Computed values

At the r²SCAN+rVV10 level, HfCuCsSe3 [Cmcm] shows a calculated Kane energy at the minimum direct band gap of 0.19 eV.
At the PBE, from the Fermi surface level, ReSc3Y3Te2 [P-62m] shows an average plasma frequency of 1.79 eV.
At the r²SCAN+rVV10 level, HgAg2SiSe4 [Pc] shows a calculated energy gap of 0.8 eV.
At the HSE06 hybrid DFT level, BiAsTe2Se [R3m] shows a calculated energy gap of 0.9 eV.
At the at 0 K, r²SCAN+rVV10 level, Cs2TeSeS [Cc] shows a maximum r_ij^S of 48.76 pm/V, a max. n³r^S of 852.4 pm/V and a maximum clamped electro-optic figure of merit n³r/ε (ε along the field) of 81.60 pm/V.
According to HSE06 hybrid DFT, Zn2Ca2LiP3 [P63/mmc] has a calculated direct band gap of 1.65 eV, a density ρ of 3.35 g/cm3 and an E_compound − E_competing phases of 17 meV/atom.
According to r2SCAN meta-GGA, TaWAs4 [Cm] (wavelength: 633, thickness: 10) has a lowest principal plasma energy of 2.68 eV, a reflectance (633 nm) of 45 %, a localized surface plasmon resonance quality factor −ε_1/ε_2 at 633 nm of 0.00, a lightness L* of 74, an a* (redness/greenness) of -1 and a CIE b* of 0.00.
At the r2SCAN meta-GGA level, TiYB4 [P6/mmm] shows a minimum over directions of the r2SCAN phonon-limited resistivity ρ at 300 K of 7.20 micro-ohm cm.